Computed values

We ran r2SCAN+rVV10 on ReTe2 in P-1 and found that its C24 is -0.7 GPa, its C25 is -0.6 GPa, its C26 is 3.4 GPa, its C34 is 1.3 GPa, its C35 is 0.5 GPa and its C36 is -0.2 GPa.